Computed values

r2SCAN+rVV10 predicts that a freestanding ZrO2 membrane with (010) faces and 6 cation layers, derived from the polar oIII polymorph (Pca2_1) (P ∥ c, bare 2×1 slab cell, 2 La-for-Zr substitution(s) and 1 O vacancy per 54 Å², dopants mid-film) (remark: not checked against measurements; the doped film is only metastable) has a solution energy (taking up hexagonal La2O3 and giving off monoclinic ZrO2) of 0.007 eV per La and a magnitude of the change on doping in the vacuum-level step of 0.64 eV.